DFT results

Compound & Symmetry & Theory & Remark & ΔH_mix relative to In3GaAs2Sb2 (R3m) and In3AlAs2Sb2 (R3m) [meV atom⁻¹] \\
\hline
In6AlGaAs4Sb4 & Pm, no. 6 & AM05 & doubtful: it includes the strain energy of another functional's geometry & 0.426 \\